Calculated properties

r2SCAN+rVV10 with HSE06 band edges gives monolayer MoSe2 on PdTe2 (remark: this method failed a lab check: a barrier's change between two contacts, against spectra) a Schottky barrier to the conduction band of 0.916 eV and a Schottky barrier to the valence band of 0.889 eV. r2SCAN+rVV10 gives hexagonal LiO(11-20) deposited on bixbyite Dy₂O₃(110) a work of separation of 1.59 J/m², a shortest interatomic distance across the interface of 1.83 angstrom and an interface dipole potential of 0.26 eV. a dielectric-dependent hybrid + SOC predicts that the β-(AlₓGa₁₋ₓ)₂O₃ (x = 0.25)/β-AlInₓGa₁₋ₓO₃ (x = 0.25) heterojunction, coherently strained to (−201)-oriented β-AlIn₀.₂₅Ga₀.₇₅O₃ (remark: this method failed a lab check: barrier for holes) has a band offset VBM(β-Al₀.₅Ga₁.₅O₃) − VBM(β-AlIn₀.₂₅Ga₀.₇₅O₃) of 0.008 eV. r2SCAN+rVV10 with HSE06 band edges gives the fcc Cu(111)/monoclinic Y₂Si₂O₇(110) interface (remark: this method failed a lab check: a barrier's change between two metals on one substrate) a Schottky barrier to the conduction band of 2.47 eV and a Schottky barrier to the valence band of 4.14 eV. r2SCAN meta-GGA predicts that Sc3RuC4 on Si(110) has a specific interface energy γi of 0.30 J/m². r2SCAN meta-GGA gives NiGa deposited on InAlP₂(110) a specific interface energy γi of 0.92 J/m². r2SCAN+rVV10 gives Pm-3m MgAg(100) on Pm-3n W(100) a work of separation of 3.20 J/m², a shortest interatomic distance across the interface of 2.74 angstrom and a ΔΦ (MgAg relative to W) of -0.97 eV. r2SCAN+rVV10 with dielectric-dependent hybrid r2SCAN band edges gives a film of cubic GaP(110) on tetragonal AlInP₂(100) [zincblende (110)], coincidence cell 3 (remark: this method missed its lab check) a band offset VBM(GaP) − VBM(AlInP₂) of 0.19 eV and a band offset CBM(GaP) − CBM(AlInP₂) of 0.12 eV. r2SCAN+rVV10 with HSE06 band edges predicts that a film of C-type Lu₂Si₂O₇(110) on hexagonal WS₂(0001) has a band offset VBM(Lu₂Si₂O₇) − VBM(WS₂) of -2.70 eV and a band offset CBM(Lu₂Si₂O₇) − CBM(WS₂) of 2.52 eV. r2SCAN+rVV10 with HSE06 band edges predicts that the W5Si3-type V₅Si₃(110)/trigonal Mg₃Sb₂(0001) interface (remark: this method failed a lab check: a barrier's change between two metals on one substrate) has a Schottky barrier to the conduction band of -0.29 eV and a Schottky barrier to the valence band of 0.81 eV. r2SCAN+rVV10 with HSE06 band edges gives a film of hexagonal SrCuAs(0001) on hexagonal WSe₂(0001) a band offset VBM(SrCuAs) − VBM(WSe₂) of 1.39 eV and a band offset CBM(SrCuAs) − CBM(WSe₂) of 0.50 eV. r2SCAN with HSE06 band edges predicts that HfOs deposited on CdSe(0001) (remark: this method failed its lab check) has a Schottky barrier to the conduction band of -0.13 eV and a Schottky barrier to the valence band of 1.55 eV. r2SCAN+rVV10 predicts that cubic Fe(110) deposited on orthorhombic perovskite LaCrO₃(100) has a shortest interatomic distance across the interface of 1.90 angstrom and an interface dipole potential of 1.59 eV. r2SCAN+rVV10 predicts that orthorhombic Li₂PdO₂(011) deposited on orthorhombic SiSe₂(100) has a work of separation of 0.25 J/m², a shortest interatomic distance across the interface of 2.66 angstrom and an interface dipole potential of -0.12 eV. r2SCAN+rVV10 predicts that rhombohedral B₆P(0001) deposited on hexagonal MoTe₂(0001) has a work of separation of 0.75 J/m², a shortest interatomic distance across the interface of 2.40 angstrom and an interface dipole potential of 0.24 eV. r2SCAN+rVV10 gives Ag(111) on Ta3N5(011) (pseudobrookite structure) an interface distance d_int of 1.54 angstrom. r2SCAN+rVV10 gives Fddd TiGe2(010) on Cmce Ba5Sb4(201) (remark: this method failed a lab check: work of separation) a work of separation of 1.20 J/m². r2SCAN+rVV10 gives mullite-type Bi₂Al₄O₉(010) deposited on tetragonal SnO₂(100) a work of separation of 0.58 J/m², a shortest interatomic distance across the interface of 2.19 angstrom and an interface dipole potential of -1.47 eV. r2SCAN+rVV10 with HSE06 band edges predicts that the monoclinic TaSb₂(20-1)/cubic InAs(110) interface (remark: this method failed a lab check: a barrier's change between two metals on one substrate) has a Schottky barrier to the conduction band of -0.25 eV and a Schottky barrier to the valence band of 0.54 eV. r2SCAN+rVV10 with HSE06 band edges gives the graphite–ML WSSe (S side down) interface (remark: this method failed a lab check: a barrier's change between two contacts, against spectra) a Schottky barrier to the conduction band of 0.469 eV and a Schottky barrier to the valence band of 1.461 eV. r2SCAN+rVV10 gives cubic ScSe(100) deposited on tetragonal CoPt(001) a work of separation of 3.07 J/m², a shortest interatomic distance across the interface of 2.80 angstrom and a ΔΦ (ScSe relative to CoPt) of -2.06 eV. r2SCAN+rVV10 predicts that Fm-3m NiSi2(110) on P4/nmm LaSF(001) (remark: this method failed a lab check: work of separation) has a work of separation of 0.49 J/m². r2SCAN+rVV10 with HSE06 band edges predicts that the cubic Ca(111)/tetragonal PdSe(100) interface (remark: this method failed a lab check: a barrier's change between two metals on one substrate) has a Schottky barrier to the conduction band of 0.14 eV and a Schottky barrier to the valence band of 0.77 eV. r2SCAN+rVV10 gives P21/m TaSe3(10-1) on P42/mbc PdSe(100) a shortest interatomic distance across the interface of 2.57 angstrom and an interface dipole potential of -0.20 eV.